Calculated properties

Compound & Symmetry & Case & Functional & Remark & Theoretical energy band gap [eV] & experiment \\
\hline
SrBi2O6 & P-31m & - & mTASK & - & 2.6 & band gap 1.93 eV (PbSb2O6 type) \\
3C-silicon carbide & F4̄3m, No. 216 & biaxially strained by +1% in the (111) plane & PBE0 & - & 3.0 & unstrained SiC (3C, F-43m): band gap 2.2 eV (298 K) \\
RhV & Cmmm, No. 65 & biaxially strained by -2% in the (001) plane & MGGAC & - & 0.0 & - \\
ordered MgSi₀.₅Ge₀.₅PAs & P1, No. 1 & ordering with P1 symmetry, 50% of pairs unlike & hybrid DFT (HSE06) & - & 1.9 & - \\
platinum sesquisulfide & R3̄m, No. 166 & - & vdW-DF2 & - & 0.0 & - \\
lanthanum yttrium oxide & R3̄, No. 148 & under biaxial strain of +1.5% in the (112̄0) plane, other dimensions fixed & hybrid DFT (HSE06) & - & 5.5 & - \\
Bi2Te3-type indium(III) telluride & - & ε = +2.25% along [112̄0], all other strain components zero & HSE06+D3(BJ) & - & 0.0 & unstrained In2Te3 (α, F-43m): band gap 1.2 eV (0 K) \\
zinc metasilicate & Ibam, No. 72 & under uniaxial strain of +1% in the [001] direction & AM05 & - & 3.6 & - \\
Na2ZnCdAs2 & P-4m2 & - & hybrid DFT (HSE06) & - & 0.7 & - \\
carbon dioxide & Pa3̄, No. 205 & under uniaxial strain of +1.5% in the [110] direction & HSE06+D3 & - & 8.5 & - \\
Ir₄Mn₅ & I4/mmm, No. 139 & - & v2-sregTM & not the ground state; doubtful & 0.0 & - \\
C20H14S2 & P21/c & at 2 GPa & TASK & - & 1.3 & - \\